AlN (amorphous), reaction Al-N + H2 → Al-H + H-N of one molecule with one Al-N bond, lowest found in a search over such bonds; rev-vdW-DF2 on r2SCAN+rVV10 geometries (remark: the same calculation in r2SCAN+rVV10 missed its lab check on reaction energies; a learned potential made the glass; the search is unsure in glasses with a metal; the attacked bond doesn't fully break); reaction energy (from the free gas and the empty glass, negative if favourable): -0.77 eV
elementary step CH3O* → HCHO* + H* at the Al/Ir-terminated (110) surface of IrAl; rev-vdW-DF2 (remark: not checked against measurements); reaction energy (each species adsorbed separately): 0.04 eV
F atom transfer from adsorbed SiHF to the Si-terminated (112) surface of tetragonal MoSi2, leaving SiH*; r2SCAN+rVV10//rev-vdW-DF2 (remark: not checked against measurements; the surface itself rearranges); reaction energy (each species adsorbed separately): -0.40 eV
Mo(110) with 0.9×10¹⁴ Cl/cm² on its terrace, etch step *MoCl3 + *Cl → MoCl4(g) (the Mo is an adatom, and takes Cl from the terrace), 1.12 nm² cell; RPBE//r2SCAN+rVV10 (remark: not checked against measurements; the initial surface has a lower form); reaction energy (to the adsorbed product in its lowest form found): 0.06 eV
a-SiO2 with a surface OH coverage of 4.1 per nm², reaction O-H* + Hf(MeCp)2Me(OMe) → O-Hf(MeCp)2Me* + MeOH (Hf(MeCp)2Me(OMe) = methoxo(methyl)bis(methylcyclopentadienyl)hafnium), 1.45 nm² cell; r2SCAN+rVV10 (remark: not checked against measurements; one patch of a glass that a learned potential made; the reference surface relaxed to a lower form; the slab has a lower form); reaction energy (from the separated reactants to the adsorbed products): -1.23 eV; reaction energy (from the separated reactants to the separated products): -1.07 eV; desorption energy of the gaseous product: 0.16 eV
aminated (001) surface of monoclinic HfO2, with 3.8 bridging NH2 and 3.8 bridging OH per nm², etch step HCl(g) → Cl (on 1 Hf) + H (on 1 O) (HCl splitting its H-Cl bond, starting over Hf and O), 1.06 nm² cell; rev-vdW-DF2//r2SCAN+rVV10 (remark: not checked against measurements; the surface is metastable, as it has a lower form); reaction energy (from the separated reactants to the product): -1.20 eV
amorphous Si3N4 with surface densities of 4.3 NH2 and 4.3 NH per nm², reaction N-H* + MoCl5 → N-MoCl4* + HCl at a full inhibitor layer of butanoic acid (bound by nPrCOOH + NH2* → C4H7O2* + NH3; 4.3 per nm²), 1.16 nm² cell; optB88-vdW//r2SCAN+rVV10 (remark: not checked against measurements; its edge-sharing tetrahedra may be unusually reactive; one patch of a glass that a learned potential made; the separated products may be too high; the slab has a lower form); reaction energy (from the separated reactants to the separated products): -0.18 eV
elementary step MoCl5* → MoCl4* + Cl* on β-Mo2N(001) (Mo/N termination); r2SCAN+rVV10//rev-vdW-DF2 (remark: this method puts whole depositions too far uphill; may include the slab's own magnetism); reaction energy (each species adsorbed separately): -1.10 eV
reaction NH3* + F* → NH2* + HF* on Rh(111) precovered with 6.0 N per nm², 1.01 nm² cell; RPBE//rev-vdW-DF2 (remark: not checked against measurements; the layer rearranges into a lower form than its reference; the layer has a lower arrangement that the search missed); reaction energy (each species adsorbed separately): 0.40 eV
Al(CH3)* + H* → Al* + CH4* on the Ru(10-15) surface; r2SCAN+rVV10//rev-vdW-DF2 (remark: this method puts whole depositions too far uphill); reaction energy (each species adsorbed separately): 0.16 eV
the reaction cyclo[CH2CH2CHCHCH]* → CpH* + H* on Ru/Si-terminated CsCl-type RuSi(110); rev-vdW-DF2 (remark: not checked against measurements); reaction energy (each species adsorbed separately): -0.01 eV
bare W(110) surface, reaction [S]* + Hf(OiPr)4 → OiPr* + [S]Hf(OiPr)3* (Hf(OiPr)4 = tetraisopropoxohafnium) at a full inhibitor layer of butanethiol (bound by BuSH → C4H9* + S* + ½ H2; 2.7 per nm²), 1.48 nm² cell; r2SCAN+rVV10 (remark: not checked against measurements); reaction energy (from the separated reactants to the adsorbed products): 0.03 eV; reaction energy (from the separated reactants to the separated products): 4.67 eV
the reaction cyclo[CH(SiI3)CHCHCHCH]* → cyclo[CH(SiI2)CHCHCHCH]* + I* on Si-terminated NiSi2(111); rev-vdW-DF2 (remark: not checked against measurements); reaction energy (each species adsorbed separately): -1.00 eV
reaction Zr(N(CH3)2)(Cp)* → Zr(N(CH3)2)* + (Cp)* on Si-terminated ZrSi2(021) (axes c < a < b); rev-vdW-DF2 (remark: this method puts whole depositions too far uphill); reaction energy (each species adsorbed separately): 1.09 eV
reaction Sc(MeCp)2* → Sc(MeCp)* + (MeCp)* on Al/Sc-terminated Al3Sc(111); rev-vdW-DF2 (remark: this method puts whole depositions too far uphill); reaction energy (each species adsorbed separately): -0.10 eV
Si0.5Ge0.5(100) 2×1 with a single Cl bonded to each dimer atom, etch step (*Ge)(*Si)SiCl2 + HCl(g) → (*Si)SiCl3 + *GeH (HCl breaking the Si-Ge back bond; once the site has reacted with 1 Cl2), 1.22 nm² cell; RPBE//r2SCAN+rVV10 (remark: not checked against measurements; includes the strain of a crowded layer; one random arrangement of the alloy; other bonds change too); reaction energy (from the separated reactants to the product): 1.11 eV
bare GaAs(110) surface, reaction Mg (adatom) + Ga (top layer) → Mg (top layer) + Ga (adatom) (an adatom's exchange into the top layer), 1.35 nm² cell; RPBE//r2SCAN+rVV10 (remark: not checked against measurements); reaction energy: 0.14 eV; reaction energy (to the product, at the best site found): -0.35 eV
the reaction Ta(N(CH3)2)N* → TaN* + N(CH3)2* on N-terminated ε-TaN(10-11); optB88-vdW//rev-vdW-DF2 (remark: this method puts whole depositions too far uphill); reaction energy (each species adsorbed separately): 0.07 eV
CH2-bridged OSG (SiCOH) with CH2 at 25% of the bridging sites (modeled as Si32C16O48H32), reaction Si-O + NH3 → Si-NH2 + H-O of one molecule with one Si-O bond, at one 1.62 Å bond picked for a low transition state, with the attacked Si bonded to 4 O, and the leaving O to 2 Si at an angle of 162° to the bond; r2SCAN on r2SCAN+rVV10 geometries (remark: the same calculation in r2SCAN+rVV10 missed its lab check on reaction energies; the glass is a bond-switching model); reaction energy (from the free gas and the empty glass, negative if favourable): 0.39 eV
amorphous Ta2O5 with 4.7 OH per nm², reaction Hf(OtBu)4 → Hf(OtBu)3* + OtBu* (Hf(OtBu)4 = tetrakis(tert-butoxo)hafnium), 1.27 nm² cell; ωB97M-V//r2SCAN+rVV10 (remark: not checked against measurements; one patch of a glass that a learned potential made; the slab has a lower form); reaction energy (from the separated reactants to the adsorbed products): -2.34 eV
dissociation of adsorbed CHCH(CH)O into adsorbed CHCH(C)O and H on Ir(211); r2SCAN+rVV10//rev-vdW-DF2 (remark: not checked against measurements); reaction energy (each species adsorbed separately): -0.14 eV
Si(100)-(2×1):H with one H per dimer atom, reaction [C4H9O3P]H* + HfCl4 → [C4H9O3P]HfCl3* + HCl at a full inhibitor layer of butylphosphonic acid (bound by BuPO3H2 + H* → PC4H10O3* + H2; 5.1 per nm²), less one molecule per cell,, 1.18 nm² cell; r2SCAN+rVV10 (remark: not checked against measurements); reaction energy (from the separated reactants to the separated products): 0.37 eV
fivefold-coordinated site on GaF3(01-12), ligand transfer F* + AlCl(CH3)2 → Cl* + AlF(CH3)2, which hands Cl to a top Ga atom (originally bonded to 5 F), 2.01 nm² cell; rev-vdW-DF2//r2SCAN+rVV10 (remark: not checked against measurements; the ligand ends on another atom); reaction energy (from the separated reactants to the separated products): -0.48 eV
a-InGaZnO4 with a surface OH coverage of 6.9 per nm², reaction O-H* + HfCl4 → O-HfCl3* + HCl at a full inhibitor layer of butanethiol (bound by BuSH + OH* → C4H9S* + H2O; 5.2 per nm²), 1.16 nm² cell; rev-vdW-DF2//r2SCAN+rVV10 (remark: not checked against measurements; one patch of a glass that a learned potential made; the slab has a lower form); reaction energy (from the separated reactants to the separated products): -0.37 eV